Calculated properties

rhombohedral CrB3 [R-3m, #166], element: Cr by r2SCAN, harmonic => RMS displacement of Cr along one axis at 298 K (r2SCAN) 0.046 Å